Within DFT-PBE, ZrMoO5 (space group Pm) (-0.5% biaxial strain in the (010) plane) is found to have a maximum distance from Mo to its first-shell neighbors of 2.206 Å and a strain perpendicular to the (010) plane of 0.094 %. PtTa$_{4}$C$_{4}$Sn (space group No. 156) was studied in DFT (r2SCAN), where its E$_{form}$ equals 0.00 eV/atom. Within DFT-PBE, Pb2TiSnO6 (space group P4/mmm) (at 15 GPa) is found to have a unit cell dimension a of 3.952 Å, a c-axis lattice parameter of 7.860 Å, a density ρ of 9.156 g/cc, an average nearest-neighbor distance of 2.104 Å, a shortest O–neighbor distance in the first coordination shell of 1.896 Å and a maximum distance from O to its first-shell neighbors of 2.035 Å. Within PBE+U, BaSr$_{2}$VO$_{5}$ (space group No. 140) is found to have a max. atomic spin moment m$_{s}$ of 0.950 μB. Within MACE-MPA-0 (machine-learned potential), CoAg (space group P-6m2) (-2% biaxial strain in the (11-20) plane) is found to have a volume of 14.4 Å³/atom. Within DFT (r2SCAN), a sheet of GeBi2Te4 is found to have a CBM depth below vacuum of 4.14 eV. Within rVV10, V3S4Se2 (space group P-3m1) (on the lattice of Sn3S4Se2) is found to have a DOS at E$_{F}$ of 1.362 states/eV per atom, a spin polarization ratio near the Fermi energy of 92.87 % and a max. atomic spin moment m$_{s}$ of 1.326 μB. SnGe$_{3}$SSe$_{2}$Te (space group No. 25) was studied in DFT-PBEsol, where its volume equals 23.7 Å³/atom.